{"compound": "antipolar orthorhombic (Pbca) HfO2 with Gd on 6.25% of the cation sites and compensating vacancies on 1.56% of the O sites", "system": "clamped to the polar phase's (111) plane at -3% biaxial strain, in its own lowest orientation, one quasi-random Hf30Gd2O63 cell", "method": "r2SCAN+rVV10", "remark": "not checked against measurements", "shortest pseudocubic lattice parameter [Å]": 4.978, "pseudocubic lattice parameter bpc, with apc ≤ bpc ≤ cpc [Å]": 5.024, "longest pseudocubic lattice constant [Å]": 5.170}
{"compound": "gallium-doped ZrO2 in the polar Pca2_1 phase, Ga on 6.25% of cation sites with compensating V_O on 1.56% of O sites", "system": "on a (001) polar-phase template at +3% epitaxial strain, in its own energetically favored orientation, one Zr30Ga2O63 quasirandom configuration", "method": "r2SCAN+rVV10", "remark": "not checked against measurements", "shortest pseudocubic lattice parameter [Å]": 4.961, "pseudocubic lattice parameter bpc, with apc ≤ bpc ≤ cpc [Å]": 5.202, "longest pseudocubic lattice constant [Å]": 5.419}
{"compound": "antipolar orthorhombic (Pbca) ZrO2 co-doped with 6.25 cat.% Sc and 3.12 cat.% Mo", "system": "zero stress, one Zr29Sc2MoO64 special quasirandom structure (SQS)", "method": "DFT (LDA)", "remark": "not checked against measurements", "shortest pseudocubic lattice parameter [Å]": 4.974, "pseudocubic lattice parameter bpc, with apc ≤ bpc ≤ cpc [Å]": 5.022, "longest pseudocubic lattice constant [Å]": 5.199}
{"compound": "antipolar orthorhombic (Pbca) ZrO2 with uncompensated vacancies on 3.12% of the O sites", "system": "clamped to the polar phase's (001) plane at -2% biaxial strain, in its own lowest orientation, Zr32O62 cell", "method": "DFT-PBEsol", "remark": "not checked against measurements", "shortest pseudocubic lattice parameter [Å]": 4.951, "pseudocubic lattice parameter bpc, with apc ≤ bpc ≤ cpc [Å]": 5.149, "longest pseudocubic lattice constant [Å]": 5.247}
{"compound": "monoclinic (P21/c) HfO2 with Lu on 6.25% of the cation sites and compensating vacancies on 1.56% of the O sites", "system": "clamped to the polar phase's (111) plane at +2% biaxial strain, in its own lowest orientation, one quasi-random Hf30Lu2O63 cell", "method": "DFT-r2SCAN", "remark": "not checked against measurements", "shortest pseudocubic lattice parameter [Å]": 4.964, "pseudocubic lattice parameter bpc, with apc ≤ bpc ≤ cpc [Å]": 5.131, "longest pseudocubic lattice constant [Å]": 5.316}
{"compound": "orthorhombic Pca2₁ Hf0.5Zr0.5O2", "system": "on a (101) polar-phase template at -3% epitaxial strain, in its own energetically favored orientation, one Hf16Zr16O64 quasirandom configuration", "method": "r2SCAN+rVV10", "remark": "not checked against measurements", "shortest pseudocubic lattice parameter [Å]": 4.889, "pseudocubic lattice parameter bpc, with apc ≤ bpc ≤ cpc [Å]": 5.054, "longest pseudocubic lattice constant [Å]": 5.251}
{"compound": "monoclinic (P21/c) HfO2 with K on 6.25% of the cation sites and compensating vacancies on 4.69% of the O sites", "system": "stress-free, one quasi-random Hf30K2O61 cell", "method": "r2SCAN+rVV10", "remark": "not checked against measurements", "shortest pseudocubic lattice parameter [Å]": 5.088, "pseudocubic lattice parameter bpc, with apc ≤ bpc ≤ cpc [Å]": 5.202, "longest pseudocubic lattice constant [Å]": 5.287}
{"compound": "La+V co-substituted Hf0.5Zr0.5O2 with the tetragonal P42/nmc structure (cation-site fractions: 9.38% La, 9.38% V)", "system": "zero stress, one Hf13Zr13La3V3O64 special quasirandom structure (SQS)", "method": "DFT (LDA)", "remark": "not checked against measurements; the tetragonal cell is distorted, and is tetragonal only on average", "shortest pseudocubic lattice parameter [Å]": 5.070, "pseudocubic lattice parameter bpc, with apc ≤ bpc ≤ cpc [Å]": 5.105, "longest pseudocubic lattice constant [Å]": 5.137}
{"compound": "Sc/P co-substituted HfO2 (monoclinic, P21/c) with cation fractions of 3.12% and 3.12%, respectively", "system": "zero stress, one Hf30ScPO64 special quasirandom structure (SQS)", "method": "DFT-HSE06", "remark": "not checked against measurements", "shortest pseudocubic lattice parameter [Å]": 5.132, "pseudocubic lattice parameter bpc, with apc ≤ bpc ≤ cpc [Å]": 5.160, "longest pseudocubic lattice constant [Å]": 5.339}
{"compound": "beryllium-doped HfO2 in the polar Pca2_1 phase, Be on 3.12% of cation sites with compensating V_O on 1.56% of O sites", "system": "on a (111) polar-phase template at 0% epitaxial strain, in its own energetically favored orientation, one Hf31BeO63 quasirandom configuration", "method": "r2SCAN+rVV10", "remark": "not checked against measurements", "shortest pseudocubic lattice parameter [Å]": 5.025, "pseudocubic lattice parameter bpc, with apc ≤ bpc ≤ cpc [Å]": 5.030, "longest pseudocubic lattice constant [Å]": 5.238}
{"compound": "antipolar orthorhombic (Pbca) HfO2 co-doped with 6.25 cat.% Sc and 3.12 cat.% Mo", "system": "zero stress, one Hf29Sc2MoO64 special quasirandom structure (SQS)", "method": "DFT (LDA)", "remark": "not checked against measurements", "shortest pseudocubic lattice parameter [Å]": 4.939, "pseudocubic lattice parameter bpc, with apc ≤ bpc ≤ cpc [Å]": 4.995, "longest pseudocubic lattice constant [Å]": 5.168}
{"compound": "Ce-doped antipolar orthorhombic Pbca HfO2 with 12.5% of the cation sites occupied by Ce", "system": "on a (001) polar-phase template at 0% epitaxial strain, in its own energetically favored orientation, one Hf28Ce4O64 quasirandom configuration", "method": "DFT-r2SCAN", "remark": "not checked against measurements", "shortest pseudocubic lattice parameter [Å]": 5.085, "pseudocubic lattice parameter bpc, with apc ≤ bpc ≤ cpc [Å]": 5.106, "longest pseudocubic lattice constant [Å]": 5.289}
{"compound": "polar o-HfO2 co-doped on the cation sublattice with Al (6.25%) and Nb (6.25%)", "system": "on a (001) polar-phase template at -2% epitaxial strain, in its own energetically favored orientation, one Hf28Al2Nb2O64 quasirandom configuration", "method": "DFT-r2SCAN", "remark": "not checked against measurements", "shortest pseudocubic lattice parameter [Å]": 4.891, "pseudocubic lattice parameter bpc, with apc ≤ bpc ≤ cpc [Å]": 5.152, "longest pseudocubic lattice constant [Å]": 5.270}
{"compound": "Ti-doped tetragonal Hf0.5Zr0.5O2 (P42/nmc) with 12.5% of the cation sites substituted", "system": "on a (111) polar-phase template at +2% epitaxial strain, in its own energetically favored orientation, one Hf14Zr14Ti4O64 quasirandom configuration", "method": "DFT-PBEsol", "remark": "not checked against measurements; the tetragonal cell is distorted, and is tetragonal only on average", "shortest pseudocubic lattice parameter [Å]": 5.030, "pseudocubic lattice parameter bpc, with apc ≤ bpc ≤ cpc [Å]": 5.073, "longest pseudocubic lattice constant [Å]": 5.247}
{"compound": "Ba/W co-substituted HfO2 (monoclinic, P21/c) with cation fractions of 6.25% and 6.25%, respectively", "system": "zero stress, one Hf28Ba2W2O64 special quasirandom structure (SQS)", "method": "DFT-HSE06", "remark": "not checked against measurements", "shortest pseudocubic lattice parameter [Å]": 5.150, "pseudocubic lattice parameter bpc, with apc ≤ bpc ≤ cpc [Å]": 5.203, "longest pseudocubic lattice constant [Å]": 5.435}
{"compound": "zinc-doped Hf0.5Zr0.5O2 in the polar Pca2_1 phase, Zn on 3.12% of cation sites with compensating V_O on 1.56% of O sites", "system": "on a (111) polar-phase template at -2% epitaxial strain, in its own energetically favored orientation, one Zr16Hf15ZnO63 quasirandom configuration", "method": "r2SCAN+rVV10", "remark": "not checked against measurements", "shortest pseudocubic lattice parameter [Å]": 5.010, "pseudocubic lattice parameter bpc, with apc ≤ bpc ≤ cpc [Å]": 5.043, "longest pseudocubic lattice constant [Å]": 5.201}
{"compound": "Ce-doped antipolar orthorhombic Pbca Hf0.5Zr0.5O2 with 12.5% of the cation sites occupied by Ce", "system": "on a (111) polar-phase template at 0% epitaxial strain, in its own energetically favored orientation, one Hf14Zr14Ce4O64 quasirandom configuration", "method": "DFT-PBEsol", "remark": "not checked against measurements", "shortest pseudocubic lattice parameter [Å]": 5.079, "pseudocubic lattice parameter bpc, with apc ≤ bpc ≤ cpc [Å]": 5.118, "longest pseudocubic lattice constant [Å]": 5.267}
{"compound": "tetragonal (P42/nmc) HfO2 with Mg on 6.25% of the cation sites and compensating vacancies on 3.12% of the O sites", "system": "clamped to the polar phase's (001) plane at -2% biaxial strain, in its own lowest orientation, one quasi-random Hf30Mg2O62 cell", "method": "DFT-PBEsol", "remark": "not checked against measurements; the tetragonal cell is distorted, and is tetragonal only on average", "shortest pseudocubic lattice parameter [Å]": 4.923, "pseudocubic lattice parameter bpc, with apc ≤ bpc ≤ cpc [Å]": 5.099, "longest pseudocubic lattice constant [Å]": 5.157}
{"compound": "P21/c HfO2 co-doped with 6.25% Y on the cation sublattice and 3.12% H on the anion sublattice", "system": "zero stress, one Hf30Y2O62H2 special quasirandom structure (SQS)", "method": "DFT-HSE06", "remark": "not checked against measurements", "shortest pseudocubic lattice parameter [Å]": 5.146, "pseudocubic lattice parameter bpc, with apc ≤ bpc ≤ cpc [Å]": 5.177, "longest pseudocubic lattice constant [Å]": 5.318}